Calculated properties

| Formula | Space group | System | Method | Remark | Result |
|---|---|---|---|---|---|
| Y2Ni4AuAs3 | P-4m2, #115 | neutral V(Ni) (site 2 of 3), 30-atom host supercell | PBEsol | - | density of states within about 0.4 eV of the Fermi level 0.610 states/eV per atom |
| Sc2PdAg | Fm-3m, #225 | neutral V(Pd), 32-atom host supercell | HSE06 | - | density of states within about 0.4 eV of the Fermi level 0.582 states/eV per atom |
| D022 vanadium trialuminide | - | - | r2SCAN+SOC | - | density of states within about 0.4 eV of the Fermi level 0.247 states/eV per atom |
| LaMn4Al8 | C2/m, #12 | Zn(Al) (10-fold site), 1 out of 16 | HSE06 | not the ground state | density of states within about 0.4 eV of the Fermi level 0.336 states/eV per atom; spin polarisation near the Fermi level -33.75 %; net spin moment of the cell 29.05 μB; largest spin moment on one atom 3.977 μB |
| Ge4Si11C | Pm, #6 | - | r²SCAN | - | density of states within about 0.4 eV of the Fermi level 0.055 states/eV per atom |
| Zr2Co | I4/mcm | - | PBEsol | - | density of states within about 0.4 eV of the Fermi level 1.186 states/eV per atom |
| Pb2ZnSnSe2Te2 | P-1, #2 | - | PBEsol | - | density of states within about 0.4 eV of the Fermi level 0.202 states/eV per atom |
| MgPd14In | P4/mmm, #123 | neutral V(Pd) (site 3 of 5), 32-atom host supercell | r²SCAN | - | density of states within about 0.4 eV of the Fermi level 1.131 states/eV per atom |